Calculated properties

compound; case; method; remark; result
amorphous InGaZnO4 of low density (5.53 g/cm³); "O atom (of a hydroxyl; neighbours Ga at 1.95 Å (which has 4 O), Zn at 1.98 Å (4 O); H at 1.002 Å; 1.0 Å from the defect) at interstitial H (charge +1; as a hydroxyl; nearest metals Ga at 2.3 Å, Zn at 2.3 Å, Zn at 2.7 Å, Ga at 2.8 Å and In at 3.0 Å)"; LAK with a full core hole on r²SCAN geometries; "such values missed their lab check; a learned potential made the glass"; "shift of the onset of the O K-edge absorption (relative to the same atom without the defect) 1.16 eV; shift of the centroid of the O K-edge absorption (relative to the same atom without the defect) 0.91 eV"
amorphous In-Ga oxide (In:Ga = 1:2); "O atom (neighbours Ga at 1.83 Å (which has 4 O), Ga at 1.86 Å (4 O), In at 2.17 Å (5 O); 2.64 Å from the defect) at an O vacancy (charge 0; the missing O was bonded to 2 In and 2 Ga; nearest metals Ga at 1.5 Å, In at 1.8 Å, In at 2.2 Å, Ga at 2.5 Å and Ga at 3.7 Å)"; r²SCAN with a full core hole; "such values missed their lab check; a learned potential made the glass"; "shift of the onset of the O K-edge absorption (relative to the same atom without the defect) -0.23 eV; shift of the centroid of the O K-edge absorption (relative to the same atom without the defect) -0.22 eV"
In-Ga-Zn oxide (amorphous, 5:1:6 metal atomic ratio); "O atom (neighbours In at 2.03 Å (which has 5 O), In at 2.08 Å (3 O), In at 2.09 Å (5 O); 2.55 Å from the defect) at an O vacancy (charge 0; the missing O was bonded to 3 In; nearest metals In at 1.5 Å, In at 2.2 Å, In at 2.6 Å, In at 3.5 Å and Zn at 3.5 Å)"; r²SCAN with a full core hole; "such values missed their lab check; a learned potential made the glass; includes a lasting rearrangement of the glass"; "shift of the onset of the O K-edge absorption (relative to the same atom without the defect) -0.43 eV; shift of the centroid of the O K-edge absorption (relative to the same atom without the defect) 0.20 eV"
amorphous In-Zn-O with In:Zn = 1:5; "O atom (of a hydroxyl; neighbours Zn at 1.99 Å (which has 4 O), Zn at 2.04 Å (4 O), Zn at 2.07 Å (5 O); H at 0.999 Å; 1.0 Å from the defect) at interstitial H (charge +1; as a hydroxyl; nearest metals Zn at 2.3 Å, Zn at 2.4 Å, Zn at 2.6 Å, Zn at 2.7 Å and Zn at 2.8 Å)"; r²SCAN with half a core hole; "such values missed their lab check; a learned potential made the glass; includes a lasting rearrangement of the glass"; "shift of the onset of the O K-edge absorption (relative to the same atom without the defect) 1.61 eV; shift of the centroid of the O K-edge absorption (relative to the same atom without the defect) 1.55 eV"
In-Ga-Zn oxide (amorphous, 1:1:2 metal atomic ratio); hydroxyl's O at interstitial H (charge +1); r²SCAN with half a core hole; "such values missed their lab check; a learned potential made the glass; some sites include a lasting rearrangement of the glass"; "shift of the onset of the O K-edge absorption (relative to the same atom without the defect, mean over the 4 sites where it's bonded to 1 Ga and 1 Zn) 2.18 eV; shift of the onset of the O K-edge absorption (relative to the same atom without the defect, mean over the 7 sites where it's bonded to 2 In and 1 Zn) 2.11 eV; shift of the onset of the O K-edge absorption (relative to the same atom without the defect, mean over the 3 sites where it's bonded to 1 In and 1 Ga) 1.97 eV; shift of the onset of the O K-edge absorption (relative to the same atom without the defect, mean over the 3 sites where it's bonded to 1 In, 1 Ga and 1 Zn) 2.22 eV; shift of the onset of the O K-edge absorption (relative to the same atom without the defect, mean over the 9 sites where it's bonded to 1 In and 2 Zn) 2.17 eV; shift of the onset of the O K-edge absorption (relative to the same atom without the defect, mean over the 3 sites where it's bonded to 3 Zn) 1.95 eV"
amorphous In-Ga oxide (In:Ga = 1:5); "O atom (neighbours Ga at 1.86 Å (which has 4 O), Ga at 1.90 Å (4 O), Ga at 1.92 Å (4 O); 3.82 Å from the defect) at an O vacancy (charge +2; the missing O was bonded to 1 In and 2 Ga; nearest metals In at 1.9 Å, Ga at 2.0 Å, Ga at 2.6 Å, Ga at 2.7 Å and In at 3.3 Å)"; r²SCAN with half a core hole; "such values missed their lab check; a learned potential made the glass; includes a lasting rearrangement of the glass"; "shift of the onset of the O K-edge absorption (relative to the same atom without the defect) 0.73 eV; shift of the centroid of the O K-edge absorption (relative to the same atom without the defect) -0.07 eV"